Calculated properties

orthorhombic SnZnMgSc in Pmmm by DFT-r2SCAN -> electric field gradient Vzz at Sc -0.46 ×10²¹ V/m², asymmetry parameter of the electric field gradient at Sc 0.41, magnitude of the Sc quadrupole coupling constant 2.44 MHz, maximum scandium nuclear quadrupole resonance (NQR) frequency 0.514 MHz, electric field gradient Vzz at Mg 0.76 ×10²¹ V/m², asymmetry parameter of the electric field gradient at Mg 0.79
C10H6CuN6O8 in P-1 by r2SCAN+rVV10 -> electric field gradient Vzz at Cu -18.3 ×10²¹ V/m², asymmetry parameter of the electric field gradient at Cu 0.03, magnitude of the Cu quadrupole coupling constant 97.2 MHz, maximum copper nuclear quadrupole resonance (NQR) frequency 48.6 MHz
tetragonal PtYAsO in P4/nmm by DFT-r2SCAN -> electric field gradient Vzz at O -0.14 ×10²¹ V/m², asymmetry parameter of the electric field gradient at O 0.00, magnitude of the O quadrupole coupling constant 0.084 MHz, maximum oxygen nuclear quadrupole resonance (NQR) frequency 0.025 MHz
monoclinic Th6As2P3S in C2/m by r2SCAN+rVV10 -> electric field gradient Vzz at As -0.83 ×10²¹ V/m², asymmetry parameter of the electric field gradient at As 0.63, magnitude of the As quadrupole coupling constant 6.24 MHz, maximum arsenic nuclear quadrupole resonance (NQR) frequency 3.32 MHz, electric field gradient Vzz at S 0.45 ×10²¹ V/m², asymmetry parameter of the electric field gradient at S 0.93
rhombohedral Al2AgY in R-3m by DFT-r2SCAN -> electric field gradient Vzz at Al 1.01 ×10²¹ V/m², asymmetry parameter of the electric field gradient at Al 0.15, magnitude of the Al quadrupole coupling constant 3.59 MHz, maximum aluminum nuclear quadrupole resonance (NQR) frequency 1.07 MHz
trigonal RbPaP2O8 in P-3 by DFT-r2SCAN -> electric field gradient Vzz at P -5.81 ×10²¹ V/m², asymmetry parameter of the electric field gradient at P 0.00
orthorhombic CuTlK2Cl4 in Cmcm by r2SCAN+rVV10 -> electric field gradient Vzz at Cu -0.88 ×10²¹ V/m², asymmetry parameter of the electric field gradient at Cu 0.22, magnitude of the Cu quadrupole coupling constant 4.70 MHz, maximum copper nuclear quadrupole resonance (NQR) frequency 2.37 MHz
cubic Au4LaAs in F-43m by DFT-r2SCAN -> electric field gradient Vzz at La 0.00 ×10²¹ V/m², electric field gradient Vzz at As 0.00 ×10²¹ V/m²
monoclinic Ga4Nb3Hf2 in P2_1/c by DFT-r2SCAN -> electric field gradient Vzz at Hf 8.26 ×10²¹ V/m², asymmetry parameter of the electric field gradient at Hf 0.97, magnitude of the Hf quadrupole coupling constant 673 MHz, maximum hafnium nuclear quadrupole resonance (NQR) frequency 129 MHz
tetragonal Na2TiSi4O11·2H2O in P42_12 by DFT-r2SCAN -> electric field gradient Vzz at Si -2.44 ×10²¹ V/m², asymmetry parameter of the electric field gradient at Si 0.21
InCr3S5 in C2/m by DFT-r2SCAN -> electric field gradient Vzz at In -2.97 ×10²¹ V/m², asymmetry parameter of the electric field gradient at In 0.77, magnitude of the In quadrupole coupling constant 55.4 MHz, maximum indium nuclear quadrupole resonance (NQR) frequency 8.78 MHz
rhombohedral Mn4LaSe8 in R-3m by r2SCAN+rVV10 -> electric field gradient Vzz at La -12.2 ×10²¹ V/m², asymmetry parameter of the electric field gradient at La 0.00, magnitude of the La quadrupole coupling constant 60.8 MHz, maximum lanthanum nuclear quadrupole resonance (NQR) frequency 13.0 MHz
tetragonal MoSnBiO6 in P4_2nm by r2SCAN+U -> electric field gradient Vzz at Mo -5.84 ×10²¹ V/m², asymmetry parameter of the electric field gradient at Mo 0.54, magnitude of the Mo quadrupole coupling constant 3.10 MHz, maximum molybdenum nuclear quadrupole resonance (NQR) frequency 0.886 MHz
tetragonal MgSr2Ba in P4mm by DFT-r2SCAN -> electric field gradient Vzz at Ba -2.58 ×10²¹ V/m², asymmetry parameter of the electric field gradient at Ba 0.00, magnitude of the Ba quadrupole coupling constant 14.7 MHz, maximum barium nuclear quadrupole resonance (NQR) frequency 7.35 MHz, electric field gradient Vzz at Mg 0.20 ×10²¹ V/m², asymmetry parameter of the electric field gradient at Mg 0.00
monoclinic TlRb2CsBr4 in P2/m by r2SCAN+rVV10 -> electric field gradient Vzz at Cs -1.86 ×10²¹ V/m², asymmetry parameter of the electric field gradient at Cs 0.39, magnitude of the Cs quadrupole coupling constant 0.155 MHz, maximum cesium nuclear quadrupole resonance (NQR) frequency 0.033 MHz, electric field gradient Vzz at Tl -1.38 ×10²¹ V/m², asymmetry parameter of the electric field gradient at Tl 0.95
Ca3RhIn3Sn2 in P-62m by DFT-r2SCAN -> electric field gradient Vzz at In -9.35 ×10²¹ V/m², asymmetry parameter of the electric field gradient at In 0.19, magnitude of the In quadrupole coupling constant 175 MHz, maximum indium nuclear quadrupole resonance (NQR) frequency 29.0 MHz, electric field gradient Vzz at Sn -22.0 ×10²¹ V/m², asymmetry parameter of the electric field gradient at Sn 0.00
orthorhombic SbSO4F3 in P2_12_12_1 by r2SCAN+rVV10 -> electric field gradient Vzz at Sb 14.8 ×10²¹ V/m², asymmetry parameter of the electric field gradient at Sb 0.99, magnitude of the Sb quadrupole coupling constant 194 MHz, maximum antimony nuclear quadrupole resonance (NQR) frequency 51.4 MHz, electric field gradient Vzz at S -4.34 ×10²¹ V/m², asymmetry parameter of the electric field gradient at S 0.32
orthorhombic Ag2RaSiS4 in I222 by DFT-r2SCAN -> electric field gradient Vzz at S 9.42 ×10²¹ V/m², asymmetry parameter of the electric field gradient at S 0.91, magnitude of the S quadrupole coupling constant 15.8 MHz, maximum sulfur nuclear quadrupole resonance (NQR) frequency 8.93 MHz
CuZnP2O7 in P-1 by r2SCAN+U -> electric field gradient Vzz at Cu -17.8 ×10²¹ V/m², asymmetry parameter of the electric field gradient at Cu 0.35, magnitude of the Cu quadrupole coupling constant 94.5 MHz, maximum copper nuclear quadrupole resonance (NQR) frequency 48.2 MHz, electric field gradient Vzz at Zn 4.68 ×10²¹ V/m², asymmetry parameter of the electric field gradient at Zn 0.50
orthorhombic Bi2Pd5 in Cccm by DFT-r2SCAN -> electric field gradient Vzz at Bi -15.2 ×10²¹ V/m², asymmetry parameter of the electric field gradient at Bi 0.02, magnitude of the Bi quadrupole coupling constant 155 MHz, maximum bismuth nuclear quadrupole resonance (NQR) frequency 25.9 MHz
monoclinic Bi2Ba5O2 in C2/m by r2SCAN+rVV10 -> electric field gradient Vzz at Bi 3.81 ×10²¹ V/m², asymmetry parameter of the electric field gradient at Bi 0.01, magnitude of the Bi quadrupole coupling constant 38.9 MHz, maximum bismuth nuclear quadrupole resonance (NQR) frequency 6.48 MHz, electric field gradient Vzz at O 1.06 ×10²¹ V/m², asymmetry parameter of the electric field gradient at O 0.44
CaPd2Al2 in P4/nmm by DFT-r2SCAN -> electric field gradient Vzz at Ca 0.80 ×10²¹ V/m², asymmetry parameter of the electric field gradient at Ca 0.00, magnitude of the Ca quadrupole coupling constant 0.791 MHz, maximum calcium nuclear quadrupole resonance (NQR) frequency 0.169 MHz
monoclinic PdP2 in C2/c by DFT-r2SCAN -> electric field gradient Vzz at P -6.35 ×10²¹ V/m², asymmetry parameter of the electric field gradient at P 0.65
monoclinic Pd3Mn2O8 in C2/m by r2SCAN+U -> electric field gradient Vzz at Mn 3.30 ×10²¹ V/m², asymmetry parameter of the electric field gradient at Mn 0.76, magnitude of the Mn quadrupole coupling constant 26.4 MHz, maximum manganese nuclear quadrupole resonance (NQR) frequency 7.25 MHz
rhombohedral BaVS2O8 in R-3 by r2SCAN+U -> electric field gradient Vzz at Ba 5.81 ×10²¹ V/m², asymmetry parameter of the electric field gradient at Ba 0.00, magnitude of the Ba quadrupole coupling constant 33.1 MHz, maximum barium nuclear quadrupole resonance (NQR) frequency 16.6 MHz, electric field gradient Vzz at V -0.60 ×10²¹ V/m², asymmetry parameter of the electric field gradient at V 0.00
SrCaZn2Ga2 in P-3m1 by DFT-r2SCAN -> electric field gradient Vzz at Ga 9.48 ×10²¹ V/m², asymmetry parameter of the electric field gradient at Ga 0.00, magnitude of the Ga quadrupole coupling constant 39.2 MHz, maximum gallium nuclear quadrupole resonance (NQR) frequency 19.6 MHz
monoclinic MgTiWP3O12 in Cc by r2SCAN+U -> electric field gradient Vzz at Mg -0.84 ×10²¹ V/m², asymmetry parameter of the electric field gradient at Mg 0.33, magnitude of the Mg quadrupole coupling constant 4.05 MHz, maximum magnesium nuclear quadrupole resonance (NQR) frequency 1.19 MHz, electric field gradient Vzz at Ti -8.51 ×10²¹ V/m², asymmetry parameter of the electric field gradient at Ti 0.43
triclinic CoY3La2 in P-1 by DFT-r2SCAN -> electric field gradient Vzz at Co -4.29 ×10²¹ V/m², asymmetry parameter of the electric field gradient at Co 0.84, magnitude of the Co quadrupole coupling constant 43.6 MHz, maximum cobalt nuclear quadrupole resonance (NQR) frequency 8.63 MHz
orthorhombic Ag3PS4 in Pmn2_1 by DFT-r2SCAN -> electric field gradient Vzz at P -0.24 ×10²¹ V/m², asymmetry parameter of the electric field gradient at P 0.01
tetragonal CH3O7PrS in P4_3 by r2SCAN+rVV10 -> electric field gradient Vzz at C 4.50 ×10²¹ V/m², asymmetry parameter of the electric field gradient at C 0.56, electric field gradient Vzz at S 0.77 ×10²¹ V/m², asymmetry parameter of the electric field gradient at S 0.73, magnitude of the S quadrupole coupling constant 1.29 MHz, maximum sulfur nuclear quadrupole resonance (NQR) frequency 0.699 MHz
orthorhombic NpI3Cl in Cmcm by r2SCAN+rVV10 -> electric field gradient Vzz at Cl 3.84 ×10²¹ V/m², asymmetry parameter of the electric field gradient at Cl 0.19, magnitude of the Cl quadrupole coupling constant 7.59 MHz, maximum chlorine nuclear quadrupole resonance (NQR) frequency 3.82 MHz
rhombohedral Bi4La8AsTe3 in R-3m by r2SCAN+rVV10 -> electric field gradient Vzz at As -1.17 ×10²¹ V/m², asymmetry parameter of the electric field gradient at As 0.00, magnitude of the As quadrupole coupling constant 8.77 MHz, maximum arsenic nuclear quadrupole resonance (NQR) frequency 4.39 MHz, electric field gradient Vzz at Te -2.48 ×10²¹ V/m², asymmetry parameter of the electric field gradient at Te 0.29